According to DFT (r2SCAN), Ca$_2$MnPd$_3$As$_4$ (space group #115) has an average Bader volume of Ca of 14.0 Å^3, an average Bader volume of Mn of 13.6 Å^3, an average Bader volume of Pd of 20.6 Å^3 and an average Bader volume of As of 21.9 Å^3.
According to DFT (r2SCAN), Rb$_3$CuHg$_2$F$_9$ (space group #12) has a Cu–F nearest-neighbor distance of 1.88 Å, a Hg–F nearest-neighbor distance of 2.25 Å and a Rb–F nearest-neighbor distance of 2.89 Å.
At the DFT (r2SCAN) level, Sr2Ir4SnGe3 (space group P-4m2) shows a free-carrier plasma frequency of 3.63 eV, a √⟨v_F²⟩ of 4.85 ×10⁵ m/s, a λ × ρ$_0$ of 19.3 ×10⁻¹⁶ Ω m², a plasma frequency along the direction where it is lowest of 1.83 eV, a largest principal plasma frequency of 4.25 eV and a product of resistivity and electron mean free path along the most favourable axis of 14.1 ×10⁻¹⁶ Ω m².
According to r2SCAN shifted to the HSE06 gap, Rb$_3$V$_5$O$_{14}$ (space group #157) has a n(0) of 2.02, an optical permittivity ε$_{opt}$ of 4.10, a n(589 nm) of 2.12, a Δn(λ → ∞) of 0.105, a birefringence Δn at 589 nm of 0.174 and an Abbe's number of 13.
According to r2SCAN+rVV10, C$_{16}$H$_{14}$F$_3$NO$_3$ (space group #2) has an average Bader charge of C of 0.30 e, an average Bader charge of H of 0.06 e, an average Bader charge of O of -1.03 e, an average Bader charge of N of -0.54 e and an average Bader charge of F of -0.67 e.
At the DFT (r2SCAN) level, VZn (space group P4/mmm) (remark: With all its spins parallel, the crystal lies 176 meV per spin above this order in r2SCAN, which is far less than in the model. So its spins don't follow the model, and none of these values can be relied on) shows an AFM ordering temperature (T$_N$) of 1180 K, a mean-field ordering temperature of 1550 K, a Curie-Weiss temperature θ$_{CW}$ of -1340 K, an energy width of the spin-wave spectrum of 530 meV and a maximum magnon velocity v$_{max}$ of 120 km/s.
At the DFT (r2SCAN) level, Pd$_3$PtCu$_3$ (space group #148) shows a worst-axis ρ$_{0λ}$ of 15.8 ×10⁻¹⁶ Ω m².
According to r2SCAN+rVV10, CaRhB (space group #129) has a CIELAB lightness of 74, a CIELAB a* of 0.00, a b* of 23 and a chroma in the CIE L*a*b* colour space of 23.